Within PBE+D3(BJ), AlB5P6 (Amm2) (at 6 GPa) is found to have an average DOS within approximately ±0.4 eV of the Fermi level of 0.125 states/eV per atom.
Fe4Ni (Fmmm) (-0.5% biaxial strain in the (001) plane) was studied in LDA, where its magnetic moment equals 1.68 μ_B/atom. Experiment gives unstrained Fe0.8Ni0.2 (alloy) a saturation moment per atom of 2.22 μB.
SrFe2Ge2O7 (Cmcm) was studied in PBE+U, where its magnetic moment equals 0.00 μ_B/atom.
Within vdW-DF-C09, GaN (gallium nitride) (P-6m2) (remark: doubtful: it relaxed to a cell whose proportions differ from the given one's by over 8%) is found to have an elastic tensor component C33 of 62.89 GPa and an elastic tensor component C44 of 24.74 GPa.